DFT results

4H-SiC (space group P63mc), interstitial Cr, in the growth that favours it most, with chemical potentials relative to the elements of -0.01 eV for Cr by r2SCAN with HSE06 band edges (remark: a lower state may be missing; not checked against measurements) -> formation energy with Fermi level at valence band top (charge +2) 2.83 eV, formation energy with Fermi level at valence band top (charge +1) 4.04 eV, formation energy with Fermi level at valence band top (charge 0) 6.42 eV, formation energy with Fermi level at valence band top (charge -1) 9.70 eV, formation energy with Fermi level at valence band top (charge -2) 13.10 eV, formation energy with Fermi level in mid gap 5.61 eV
diamond cubic silicon (space group Fd-3m), Hf(Si), at the chemical-potential limit giving the lowest formation energy, Δμ(Hf) = -1.72 eV, Δμ(Si) = 0 eV (elemental references) by r2SCAN with HSE06 band edges (remark: not converged with the cell's size; not checked against measurements) -> formation energy with Fermi level at valence band top (charge +1) 3.77 eV
t-zirconia, B(O), at the chemical-potential limit giving the lowest formation energy, Δμ(B) = -1.35 eV, Δμ(O) = -5.34 eV (elemental references) by r2SCAN with HSE06 band edges (remark: not checked against measurements) -> formation energy with Fermi level at valence band top (charge -2) 13.85 eV, formation energy with Fermi level at valence band top (charge -3) 17.59 eV
β-gallium oxide, Al(i), growth conditions chosen to minimise the dopant's formation energy, Al chemical potential -3.22 eV referenced to the element by r2SCAN with HSE06 band edges (remark: a lower state may be missing; an unsure finite-size correction; not checked against measurements) -> formation energy with Fermi level at valence band top (charge +3) -6.13 eV, formation energy with Fermi level in mid gap 0.16 eV
zinc-blende GeSi (space group F-43m), Hf(Si), at the chemical-potential limit giving the lowest formation energy, Δμ(Hf) = -1.72 eV, Δμ(Si) = 0 eV (elemental references) by r2SCAN with HSE06 band edges (remark: not checked against measurements) -> formation energy with Fermi level at valence band top (charge +1) 3.80 eV, formation energy with Fermi level at valence band top (charge 0) 3.88 eV, formation energy with Fermi level at valence band top (charge -1) 5.20 eV, formation energy with Fermi level in mid gap 3.88 eV
HfZrO4 (space group P21), N on O's site, an ordered alloy, on the 2a site with 2 Zr + 1 Hf + 1 O neighbours at a mean 2.21 Å, in the growth that favours it most, with chemical potentials relative to the elements of -1.03 eV for N and -4.13 eV for O by r2SCAN with HSE06 band edges (remark: an unsure finite-size correction; not checked against measurements) -> formation energy with Fermi level at valence band top (charge +5) -3.47 eV
Si2ON2 (space group Cmc21), Nb on Si's site, in the growth that favours it most, with chemical potentials relative to the elements of -1.63 eV for Nb and -1.69 eV for Si by r2SCAN with HSE06 band edges (remark: the defect may not keep this charge in a larger cell; an unsure finite-size correction; not checked against measurements) -> formation energy with Fermi level at valence band top (charge -4) 27.14 eV
zinc-blende gallium phosphide (space group F-43m), Ta(i), growth conditions chosen to minimise the dopant's formation energy, Ta chemical potential -1 eV referenced to the element by r2SCAN with HSE06 band edges (remark: a lower state may be missing; an unsure finite-size correction; not checked against measurements) -> formation energy with Fermi level at valence band top (charge +4) 3.16 eV
alpha-quartz silica, Hf(Si), at the chemical-potential limit giving the lowest formation energy, Δμ(Hf) = -2.59 eV, Δμ(Si) = 0 eV (elemental references) by r2SCAN with HSE06 band edges + a polaron self-interaction correction (remark: not converged with the cell's size; not checked against measurements) -> formation energy with Fermi level at valence band top (charge +1) 0.95 eV
α-Al2O3 (space group R-3c), Sb on Al's site, in the growth that favours it most, with chemical potentials relative to the elements of 0 eV for Sb and -4.66 eV for Al by r2SCAN with HSE06 band edges (remark: not checked against measurements) -> formation energy with Fermi level at valence band top (charge +2) -4.29 eV, formation energy with Fermi level at valence band top (charge +1) 0.00 eV, formation energy with Fermi level at valence band top (charge 0) 4.17 eV, formation energy with Fermi level at valence band top (charge -1) 11.14 eV, formation energy with Fermi level at valence band top (charge -2) 18.33 eV, formation energy with Fermi level at valence band top (charge -3) 26.86 eV
α-gallium nitride, As(Ga), at the chemical-potential limit giving the lowest formation energy, Δμ(As) = -0.63 eV, Δμ(Ga) = -0.27 eV (elemental references) by r2SCAN with HSE06 band edges (remark: not checked against measurements) -> formation energy with Fermi level at valence band top (charge +2) -0.42 eV, formation energy with Fermi level in mid gap 2.79 eV
rutile titanium dioxide (space group P4_2/mnm), W(i), using elemental reference phases for the atomic chemical potentials by HSE06 (remark: a lower state may be missing; the guest may have taken a host atom's site; a hybrid suits this metal reservoir poorly; not checked against measurements) -> formation energy with Fermi level at valence band top (charge +4) -9.44 eV
InAl7N8 (space group Cm), C(In), ordered alloy, C and In chemical potentials of 0 and 0 eV, respectively, referenced to the pure elements by r2SCAN with HSE06 band edges (remark: not checked against measurements) -> formation energy with Fermi level at valence band top (charge +1) 0.45 eV, formation energy with Fermi level at valence band top (charge 0) 4.25 eV, formation energy with Fermi level at valence band top (charge -1) 8.23 eV, formation energy with Fermi level in mid gap 2.72 eV
h-BN (space group P63/mmc), K on B's site, in the growth that favours it most, with chemical potentials relative to the elements of 0 eV for K and -1.77 eV for B by r2SCAN+rVV10 with HSE06 band edges + a polaron self-interaction correction (remark: not checked against measurements) -> formation energy with Fermi level at valence band top (charge -1) 9.21 eV
Al7BN8 (space group Cm), Ti(B), ordered alloy, under the most favorable growth conditions for the defect, Δμ_Ti = -1.89 eV and Δμ_B = -0.74 eV relative to the elemental phases by r2SCAN with HSE06 band edges (remark: the host itself is unstable; the chemical potentials are unsure; not converged with the cell's size; not checked against measurements) -> formation energy with Fermi level at valence band top (charge +1) -3.97 eV, formation energy with Fermi level at valence band top (charge 0) -0.53 eV, formation energy with Fermi level at valence band top (charge -1) 3.90 eV, formation energy with Fermi level in mid gap -1.42 eV
wurtzite ZnO (space group P63mc), interstitial Cl, in the growth that favours it most, with chemical potentials relative to the elements of -1.2 eV for Cl by r2SCAN with HSE06 band edges (remark: a lower state may be missing; not checked against measurements) -> formation energy with Fermi level at valence band top (charge +1) 2.77 eV, formation energy with Fermi level at valence band top (charge 0) 4.60 eV, formation energy with Fermi level at valence band top (charge -1) 6.59 eV, formation energy with Fermi level in mid gap 4.05 eV
ferroelectric orthorhombic hafnium oxide, In(Hf), at the chemical-potential limit giving the lowest formation energy, Δμ(In) = -2.98 eV, Δμ(Hf) = -9.15 eV (elemental references) by r2SCAN with HSE06 band edges (remark: not checked against measurements) -> formation energy with Fermi level at valence band top (charge +1) 1.55 eV, formation energy with Fermi level at valence band top (charge -1) 2.82 eV, formation energy with Fermi level in mid gap -0.22 eV
diamond (carbon), Cl(i), growth conditions chosen to minimise the dopant's formation energy, Cl chemical potential -1.2 eV referenced to the element by r2SCAN with HSE06 band edges (remark: a lower state may be missing; not checked against measurements) -> formation energy with Fermi level at valence band top (charge +1) 21.15 eV, formation energy with Fermi level at valence band top (charge 0) 23.04 eV, formation energy with Fermi level at valence band top (charge -1) 26.18 eV, formation energy with Fermi level in mid gap 23.04 eV
silicon carbodiimide nitride (space group Aea2), Al(C), μ_Al = -3.26 eV and μ_C = 0 eV, referenced to the elements by r2SCAN with HSE06 band edges (remark: the host itself is unstable; the chemical potentials are unsure; not converged with the cell's size; an unsure finite-size correction; not checked against measurements) -> formation energy with Fermi level at valence band top (charge +3) 2.29 eV
wurtzite BeO (space group P63mc), Ta on Be's site, with the pure elements as reservoirs by HSE06 (remark: a hybrid suits this metal reservoir poorly; not checked against measurements) -> formation energy with Fermi level at valence band top (charge -1) 17.17 eV, formation energy with Fermi level at valence band top (charge -4) 42.26 eV
zinc-blende aluminum phosphide, O(i), growth conditions chosen to minimise the dopant's formation energy, O chemical potential -4.52 eV referenced to the element by r2SCAN with HSE06 band edges (remark: a lower state may be missing; not checked against measurements) -> formation energy with Fermi level at valence band top (charge 0) 2.60 eV, formation energy with Fermi level at valence band top (charge -2) 6.03 eV, formation energy with Fermi level in mid gap 2.60 eV
indium gallium zinc oxide (space group R3m), La(In), at the chemical-potential limit giving the lowest formation energy, Δμ(La) = -7.9 eV, Δμ(In) = -2.98 eV (elemental references) by r2SCAN with HSE06 band edges (remark: not checked against measurements) -> formation energy with Fermi level at valence band top (charge 0) 1.32 eV, formation energy with Fermi level in mid gap 1.32 eV
CaF2 (space group Fm-3m), interstitial Ti, in the growth that favours it most, with chemical potentials relative to the elements of 0 eV for Ti by r2SCAN with HSE06 band edges (remark: a lower state may be missing; an unsure finite-size correction; not checked against measurements) -> formation energy with Fermi level at valence band top (charge +2) -9.65 eV, formation energy with Fermi level in mid gap -0.20 eV
GaAl7N8 (space group Cm), Mg(Ga), ordered alloy, under the most favorable growth conditions for the defect, Δμ_Mg = -0.85 eV and Δμ_Ga = -0.27 eV relative to the elemental phases by r2SCAN with HSE06 band edges (remark: not checked against measurements) -> formation energy with Fermi level at valence band top (charge -1) 3.18 eV, formation energy with Fermi level in mid gap 0.56 eV
ScAl7N8 (space group Cm), P(N), ordered alloy, substitution at a 2a site surrounded by 4 aluminum atoms on average 1.94 Å away, grown to best favour this substitution, with phosphorus and nitrogen chemical potentials of -2.08 and -3.05 eV referenced to the pure elements by r2SCAN with HSE06 band edges + a polaron self-interaction correction (remark: the host itself is unstable; the chemical potentials are unsure; not checked against measurements) -> formation energy with Fermi level at valence band top (charge +1) 0.94 eV
YAl3N4 (space group Cm), Si(N), ordered alloy, substitution at a 2a site surrounded by 4 aluminum atoms on average 2.02 Å away, grown to best favour this substitution, with silicon and nitrogen chemical potentials of -0.2 and -2.3 eV referenced to the pure elements by r2SCAN with HSE06 band edges (remark: a lower state may be missing; the host itself is unstable; the chemical potentials are unsure; an unsure finite-size correction; not checked against measurements) -> formation energy with Fermi level at valence band top (charge +4) -4.69 eV
ferroelectric lithium niobate (space group R3c), B(i), growth conditions chosen to minimise the dopant's formation energy, B chemical potential -1.21 eV referenced to the element by r2SCAN with HSE06 band edges (remark: a lower state may be missing; not checked against measurements) -> formation energy with Fermi level at valence band top (charge +3) -9.97 eV, formation energy with Fermi level at valence band top (charge +1) -1.36 eV, formation energy with Fermi level at valence band top (charge -1) 8.52 eV, formation energy with Fermi level in mid gap -2.43 eV
zinc-blende gallium antimonide (space group F-43m), Cr(Ga), at the chemical-potential limit giving the lowest formation energy, Δμ(Cr) = -0.08 eV, Δμ(Ga) = -0.19 eV (elemental references) by r2SCAN+rVV10 with HSE06 band edges (remark: an unsure finite-size correction; a lower state may be missing; the defect may not keep this charge in a larger cell; not checked against measurements) -> formation energy with Fermi level at valence band top (charge +1) 1.81 eV
tantalum(V) nitride (space group Cmcm), Ru(i), using elemental reference phases for the atomic chemical potentials by HSE06 (remark: a lower state may be missing; an unsure finite-size correction; a hybrid suits this metal reservoir poorly; not checked against measurements) -> formation energy with Fermi level at valence band top (charge +5) -3.00 eV
magnesium oxide (space group Fm-3m), Au(Mg), at the chemical-potential limit giving the lowest formation energy, Δμ(Au) = 0 eV, Δμ(Mg) = -4.85 eV (elemental references) by r2SCAN with HSE06 band edges (remark: not checked against measurements) -> formation energy with Fermi level at valence band top (charge +2) -0.48 eV, formation energy with Fermi level at valence band top (charge +1) 0.94 eV, formation energy with Fermi level at valence band top (charge 0) 3.55 eV, formation energy with Fermi level at valence band top (charge -1) 7.13 eV, formation energy with Fermi level at valence band top (charge -2) 13.70 eV, formation energy with Fermi level in mid gap 3.55 eV
alpha-aluminum fluoride, H(F), at the chemical-potential limit giving the lowest formation energy, Δμ(H) = -0.71 eV, Δμ(F) = -5.17 eV (elemental references) by r2SCAN with HSE06 band edges (remark: not checked against measurements) -> formation energy with Fermi level at valence band top (charge +2) -7.86 eV, formation energy with Fermi level at valence band top (charge 0) 0.79 eV, formation energy with Fermi level in mid gap 0.79 eV
CuAu-ordered GaAlAs2 (space group P-4m2), Si on Al's site, an ordered alloy, in the growth that favours it most, with chemical potentials relative to the elements of 0 eV for Si and -1 eV for Al by r2SCAN with HSE06 band edges + a hydrogenic model with r2SCAN's band mass (remark: not converged with the cell's size; not checked against measurements) -> formation energy with Fermi level at valence band top (charge 0) 1.24 eV